Simulation summary

crystal; symmetry; system; theory; remark; surface energy relative to the bulk and H2 molecules [J/m²]
SnGe2; #74; (110) surface, slab thickness 6.0 Å, H-passivated; r²SCAN; -; 0.379
SnGe3; #25; (110) surface, slab thickness 3.5 Å, H-passivated; PBEsol; -; 0.422
Ge2Si; #4; (100) surface, slab thickness 11.7 Å, H-passivated; r²SCAN; -; 0.257
Si3Ge2Sn; #119; (100) surface, slab thickness 8.0 Å, H-passivated; PBEsol; -; 0.234
Ge3Si; I-42d; (110) surface, 4.0 Å film, hydrogen-capped; PBEsol; -; 0.281
Sn3GeSi2; #8; (010) surface, slab thickness 6.4 Å, H-passivated; LDA; doubtful: it includes the strain energy of another functional's geometry; 0.128
Sn3Ge4; #12; (001) surface, slab thickness 12.8 Å, H-passivated; PBEsol; -; 0.465
SiSn; #69; (001) surface, slab thickness 11.0 Å, H-passivated; rev-vdW-DF2; doubtful: it includes the strain energy of another functional's geometry; 0.879